{"formula": "Mg2TiSnO6", "sg": "R3", "xc": "r²SCAN", "mean high-frequency relative permittivity": 4.039, "directionally averaged long-wavelength refractive index": 2.010, "refractive index difference ne − no": -0.187}
{"formula": "Bi2O2S", "sg": "Pnnm", "case": "at a pressure of 4 GPa", "xc": "r²SCAN", "mean high-frequency relative permittivity": 9.720, "directionally averaged long-wavelength refractive index": 3.118}
{"formula": "Ag2ZnO2", "sg": "Ibam", "xc": "r²SCAN", "remark": "doubtful", "mean high-frequency relative permittivity": 5.096, "directionally averaged long-wavelength refractive index": 2.257}
{"formula": "K2MgZnAs2", "sg": "P-4m2", "xc": "PBEsol", "remark": "doubtful", "mean high-frequency relative permittivity": 9.014, "Tr(κL)/3 at 300 K [W/m-K]": 2.630, "300 K lattice thermal conductivity (LTC) transverse to the c axis [W/m-K]": 3.353, "κL along the c axis at 300 K [W/m-K]": 1.184, "mean κ_lat of the monoisotopic crystal at T = 300 K [W/m-K]": 2.663, "directionally averaged long-wavelength refractive index": 3.002}
{"formula": "NaRhS2", "sg": "P-3m1", "xc": "PBEsol", "remark": "doubtful", "mean high-frequency relative permittivity": 11.48, "directionally averaged long-wavelength refractive index": 3.388}
{"formula": "MgZn3TeS2Se", "sg": "Amm2", "xc": "r²SCAN", "remark": "doubtful", "mean high-frequency relative permittivity": 5.809, "directionally averaged long-wavelength refractive index": 2.410}
{"formula": "BaSrZn2O4", "sg": "Pmn21", "xc": "r2SCAN+D4", "mean high-frequency relative permittivity": 4.009, "directionally averaged long-wavelength refractive index": 2.002}
{"formula": "BaHBr2", "sg": "P2/m", "xc": "r²SCAN", "mean high-frequency relative permittivity": 3.140, "directionally averaged long-wavelength refractive index": 1.772}